Calculated properties

With r2SCAN on HSE06 geometries, we obtain for a native Ga interstitial (Ga_i) in monoclinic IGZO [P2/m] (Ga and Zn ordered in rows, charge +2, spin 1/2, about Cs symmetry, nucleus: O with 2 Ga at 1.93 to 2.03 Å and 2 In at 2.27 Å, 3.07 Å from the atom with the most spin) (remark: this charge is never the stable one) a quadrupolar coupling constant χ of oxygen-17 of -1.90 MHz and a local spin population from Voronoi analysis of 0.068 electrons.
With CCSD(T)//PBE0-D3(BJ), we obtain for the gas-phase reaction RhCp(CO)2 → Rh(CO)2 + Cp (remark: not checked against measurements) a 298 K enthalpy of reaction of 394.9 kJ/mol.
Calculations on the midpoint of the slip by 1/6[11-2] on (111) in a random fcc Cu0.75Ni0.25 alloy (without segregation) with RPBE on r2SCAN geometries (remark: not checked against measurements) yield an E_GSF of 184 mJ/m².
Calculations on CH3CNCH3(ads) → CH3NCCH2(ads) + H(ads) on Al3Sc(111) with mixed Al/Sc termination with r2SCAN+rVV10//rev-vdW-DF2 (remark: the same calculation in rev-vdW-DF2 missed its lab check) yield an ETS − EIS, with the adsorbed reactant as initial state of 0.89 eV.